First-principles data

Within r2SCAN+rVV10, an atomically thin sheet of Se1 Te3 W2 (Cm) (1 layer thick) (remark: doubtful) is found to have an ionisation energy of 4.81 eV. The (100) surface of In4AlP3Sb2 (I-4m2) (4.3 Å film) was studied in AM05, where its ionisation energy equals 4.58 eV. A sheet of SrCaI4 (P2/m) (2 layers) was studied in vdW-DF3-opt2, where its ionisation energy equals 6.87 eV. an As2 Ga3 P1(100) slab (C2) (d_slab = 11.8 Å) was studied in PBEsol, where its ionisation energy equals 5.02 eV.